First-principles data

According to r2SCAN, Sr₃Al₂Ge₄ in #12 has a mean nearest-neighbor distance dNN(Sr) of 3.141 Å.
At the LDA level, an atomically thin sheet of InSbS in #12 (4-layer slab) shows a conduction-band effective mass of 0.17 mₑ.